DFT results

Task: estimate the DFT (r2SCAN) result for La6CuAl in I4/mmm.
Answer: n(Al 3p) per atom summed over filled states 2.0 and occupied Al 3p band center relative to the Fermi level -1.38 eV

Q: What does DFT (r2SCAN) give for Zr3Pt2AuAl3 in P-62m?
A: The n(Zr 4d) per atom summed over filled states is 3.0, the occupied Zr 4d band center relative to the Fermi level is -2.49 eV, the n(Pt 5d) per atom summed over filled states is 8.9, the occupied Pt 5d band center relative to the Fermi level is -4.17 eV, the n(Au 5d) per atom summed over filled states is 9.4 and the occupied Au 5d band center relative to the Fermi level is -6.33 eV.

Task: estimate the DFT (r2SCAN) result for Sc2Ru2Si2C in C2/m.
Answer: n(C 2p) per atom summed over filled states 3.1 and occupied C 2p band center relative to the Fermi level -4.73 eV

Q: What does r2SCAN+U give for Cr4O3F9 in P1?
A: The n(Cr 3d) per atom summed over filled states is 3.8, the occupied Cr 3d band centre relative to the VBM is -3.38 eV, the n(O 2p) per atom summed over filled states is 4.6, the occupied O 2p band centre relative to the VBM is -3.55 eV, the n(F 2p) per atom summed over filled states is 5.6 and the occupied F 2p band centre relative to the VBM is -4.41 eV.

Q: What does r2SCAN+rVV10 give for C17H14O7 in P-1?
A: The n(C 2p) per atom summed over filled states is 2.5, the occupied C 2p band centre relative to the VBM is -5.80 eV, the n(H 1s) per atom summed over filled states is 0.6, the occupied H 1s band centre relative to the VBM is -6.43 eV, the n(O 2p) per atom summed over filled states is 4.3 and the occupied O 2p band centre relative to the VBM is -5.34 eV.

Q: What does r2SCAN+rVV10 give for FrK2Ag3Sb2 in R-3m?
A: The n(Sb 5p) per atom summed over filled states is 4.4 and the occupied Sb 5p band centre relative to the VBM is -1.14 eV.

Q: What does DFT (r2SCAN) give for Hf4CuGaC2 in P-6m2?
A: The n(Hf 5d) per atom summed over filled states is 2.9, the occupied Hf 5d band center relative to the Fermi level is -2.83 eV, the n(Cu 3d) per atom summed over filled states is 9.6, the occupied Cu 3d band center relative to the Fermi level is -3.38 eV, the n(Ga 4s) per atom summed over filled states is 1.2 and the occupied Ga 4s band center relative to the Fermi level is -5.93 eV.

Task: estimate the DFT (r2SCAN) result for Ta5Mo4Fe in P4/mmm.
Answer: n(Ta 5d) per atom summed over filled states 3.9, occupied Ta 5d band center relative to the Fermi level -2.24 eV, n(Mo 4d) per atom summed over filled states 5.3, occupied Mo 4d band center relative to the Fermi level -2.09 eV, n(Fe 3d) per atom summed over filled states 6.8 and occupied Fe 3d band center relative to the Fermi level -2.14 eV

Q: What does r2SCAN+rVV10 give for Tl4YAc3Te8 in R-3m?
A: The n(Tl 6s) per atom summed over filled states is 1.9, the occupied Tl 6s band centre relative to the VBM is -4.91 eV, the n(Tl 6p) per atom summed over filled states is 1.0, the n(Y 4d) per atom summed over filled states is 1.7, the n(Ac 6d) per atom summed over filled states is 1.9 and the n(Ac 5f) per atom summed over filled states is 0.4.

Q: What does r2SCAN+rVV10 give for NiNF in P-3m1?
A: The n(Ni 3d) per atom summed over filled states is 8.3, the occupied Ni 3d band centre relative to the VBM is -1.56 eV, the n(N 2p) per atom summed over filled states is 3.6, the occupied N 2p band centre relative to the VBM is -5.58 eV, the n(F 2p) per atom summed over filled states is 5.7 and the occupied F 2p band centre relative to the VBM is -4.56 eV.

Task: estimate the DFT (r2SCAN) result for Rh6Zn5Sb in Immm.
Answer: n(Rh 4d) per atom summed over filled states 8.7, occupied Rh 4d band center relative to the Fermi level -2.31 eV, n(Zn 3d) per atom summed over filled states 10, occupied Zn 3d band center relative to the Fermi level -6.98 eV, n(Sb 5s) per atom summed over filled states 1.5 and occupied Sb 5s band center relative to the Fermi level -11.00 eV

Q: What does DFT (r2SCAN) give for Rh4Ir4Pt in I4/mmm?
A: The n(Rh 4d) per atom summed over filled states is 8.1, the occupied Rh 4d band center relative to the Fermi level is -3.28 eV, the n(Ir 5d) per atom summed over filled states is 7.8, the occupied Ir 5d band center relative to the Fermi level is -3.78 eV, the n(Pt 5d) per atom summed over filled states is 8.8 and the occupied Pt 5d band center relative to the Fermi level is -4.32 eV.

Task: estimate the r2SCAN+U result for In2VO5 in Pna21.
Answer: n(In 5s) per atom summed over filled states 0.6, occupied In 5s band centre relative to the VBM -6.35 eV, n(In 5p) per atom summed over filled states 0.7, occupied In 5p band centre relative to the VBM -4.70 eV, n(V 3d) per atom summed over filled states 2.9 and occupied V 3d band centre relative to the VBM -3.94 eV

Task: estimate the r2SCAN+rVV10 result for C6H9BrN4O in P-1.
Answer: n(N 2p) per atom summed over filled states 3.4, occupied N 2p band centre relative to the VBM -6.15 eV, n(Br 4p) per atom summed over filled states 5.7 and occupied Br 4p band centre relative to the VBM -1.09 eV

Q: What does DFT (r2SCAN) give for LuBi(BO3)2 in R-3?
A: The n(Bi 6p) per atom summed over filled states is 1.2, the occupied Bi 6p band centre relative to the VBM is -4.28 eV, the n(B 2p) per atom summed over filled states is 1.0, the occupied B 2p band centre relative to the VBM is -4.86 eV, the n(O 2p) per atom summed over filled states is 4.9 and the occupied O 2p band centre relative to the VBM is -3.25 eV.

Task: estimate the DFT (r2SCAN) result for BaYF5 in P4/mmm.
Answer: n(Ba 5p) per atom summed over filled states 5.9, occupied Ba 5p band centre relative to the VBM -8.58 eV, n(Y 4d) per atom summed over filled states 0.9, occupied Y 4d band centre relative to the VBM -2.87 eV, n(F 2p) per atom summed over filled states 5.7 and occupied F 2p band centre relative to the VBM -1.76 eV

Task: estimate the r2SCAN+rVV10 result for AuC3NH5Cl in P21/m.
Answer: n(N 2p) per atom summed over filled states 3.2, occupied N 2p band centre relative to the VBM -5.01 eV, n(H 1s) per atom summed over filled states 0.7, occupied H 1s band centre relative to the VBM -5.42 eV, n(Au 5d) per atom summed over filled states 9.5 and occupied Au 5d band centre relative to the VBM -2.38 eV

Task: estimate the DFT (r2SCAN) result for ScGaAl6 in Cmmm.
Answer: n(Al 3p) per atom summed over filled states 2.1 and occupied Al 3p band center relative to the Fermi level -4.05 eV

Task: estimate the r2SCAN+U result for Fe2V(PO4)3 in C2/c.
Answer: n(Fe 3d) per atom summed over filled states 5.6, occupied Fe 3d band centre relative to the VBM -5.92 eV, n(V 3d) per atom summed over filled states 3.0, occupied V 3d band centre relative to the VBM -1.85 eV, n(P 3p) per atom summed over filled states 1.0 and occupied P 3p band centre relative to the VBM -5.61 eV

Q: What does r2SCAN+U give for La2CuFeO6 in R-3?
A: The n(Fe 3d) per atom summed over filled states is 5.6, the occupied Fe 3d band centre relative to the VBM is -5.85 eV, the n(O 2p) per atom summed over filled states is 4.9 and the occupied O 2p band centre relative to the VBM is -2.85 eV.

Task: estimate the DFT (r2SCAN) result for barium hexafluorohafnate in Cmme.
Answer: n(Ba 5p) per atom summed over filled states 5.9, occupied Ba 5p band centre relative to the VBM -8.23 eV, n(Hf 5d) per atom summed over filled states 1.4, occupied Hf 5d band centre relative to the VBM -2.59 eV, n(F 2p) per atom summed over filled states 5.6 and occupied F 2p band centre relative to the VBM -1.37 eV

Task: estimate the DFT (r2SCAN) result for Ba5Ge2N6 in C2/c.
Answer: n(N 2p) per atom summed over filled states 4.5 and occupied N 2p band centre relative to the VBM -1.37 eV

Task: estimate the r2SCAN+U result for LiV2O5 in Pmn21.
Answer: n(V 3d) per atom summed over filled states 2.9, occupied V 3d band centre relative to the VBM -4.34 eV, n(O 2p) per atom summed over filled states 4.8 and occupied O 2p band centre relative to the VBM -4.02 eV

Task: estimate the DFT (r2SCAN) result for TlCuPSe3 in P21/c.
Answer: n(Tl 6s) per atom summed over filled states 1.9, occupied Tl 6s band centre relative to the VBM -4.69 eV, n(Tl 6p) per atom summed over filled states 0.9, n(Cu 3d) per atom summed over filled states 9.7, occupied Cu 3d band centre relative to the VBM -1.54 eV and n(P 3p) per atom summed over filled states 3.0